DFT results

Crystal & Symmetry & Functional & Relative change in magnetic moment per unit volumetric strain, (dM/M)/(dV/V) & B [GPa] \\
\hline
La11In6Ge4 & I4/mmm, no. 139 & r2SCAN & -7.23 & 52.3 \\